{"compound": "Be5CdTe6", "space_group": "#157", "method": "r²SCAN+D3(BJ)-ATM+SOC", "remark": "doubtful", "conduction-band effective mass [m_0]": 0.38}
{"compound": "MgHg2Zn2Se5", "space_group": "I-4m2", "method": "vdW-DF-C09", "conduction-band effective mass [m_0]": 0.05}
{"compound": "ordered Cd0.25Mg0.75Te", "space_group": "#25", "method": "HSE06", "conduction-band effective mass [m_0]": 0.17}
{"compound": "BaPbSe2", "space_group": "#166", "method": "HSE06", "conduction-band effective mass [m_0]": 0.25}